Calculated properties

Calculations on AuGaTiS<sub>4</sub> in Imma with r²SCAN+rVV10 yield a formation energy per atom of -0.76 eV/atom.
Calculations on NaNbO3 in Fd-3m with DFT-r2SCAN yield an elastic shear modulus of 76 GPa and a Young's modulus of 186 GPa.